HSE06 run on GaIn₃Se₄ [P3m1, no. 156] finished: calculated lowest direct band-gap energy E_dir = 0.969 eV
HSE06+D3 run on As₂Se₃S [Cm, no. 8], on the lattice of Sb2Se3S finished: calculated lowest direct band-gap energy E_dir = 1.258 eV
GW (G₀W₀@r2SCAN) run on CdRb₂GeSe₄ [I4̄, no. 82] finished: calculated lowest direct band-gap energy E_dir = 3.013 eV
GW (G₀W₀@r2SCAN) run on HP1-SiS2 [P21/c], +2.4% shear strain between [010] and [100] finished: calculated lowest direct band-gap energy E_dir = 5.264 eV
r2SCAN run on Co4Sb4SeS3 [R3] finished: calculated lowest direct band-gap energy E_dir = 0.927 eV
MS-B86bl run on ZnTiF6 [R-3] finished: calculated lowest direct band-gap energy E_dir = 4.502 eV
DSH run on Ga₂SiGeO₆ [P31m, no. 157], at 3 GPa finished: calculated lowest direct band-gap energy E_dir = 6.313 eV
HSE06+D3 run on C3H5NS2 [P-1] finished: calculated lowest direct band-gap energy E_dir = 4.023 eV, direction-averaged hole mass mh (harmonic mean) = 1.354 m0
evGW0@r2SCAN run on GaAs₅Se₆Te₃ [P3m1, no. 156], +1.5% biaxial strain in the (0001) plane finished: calculated lowest direct band-gap energy E_dir = 0.609 eV
mBJ run on IrCaNaH₆ [P4/nmm, no. 129], +0.8% biaxial strain in the (001) plane finished: calculated lowest direct band-gap energy E_dir = 4.120 eV
HSE06 run on BiGa₂SbO₈ [Immm, no. 71], on the lattice of In2BiSbO8 finished: calculated lowest direct band-gap energy E_dir = 0.432 eV
HSE06+D3(BJ) run on NbOBrI₂ [C2/m, no. 12], -0.5% biaxial strain in the (010) plane finished: calculated lowest direct band-gap energy E_dir = 1.468 eV